Simulation summary

WMo₂STeSe₄ (Cm) | HSE06 (remark: doubtful: it includes the strain energy of another functional's geometry) | mixing enthalpy with respect to Cm WMo₂SSe₅ and Cm WMo₂STe₅ 8.098 meV per atom
WMo₂STe₄Se (Cm) | HSE06 (remark: doubtful: it includes the strain energy of another functional's geometry) | mixing enthalpy with respect to Cm WMo₂SSe₅ and Cm WMo₂STe₅ 4.975 meV per atom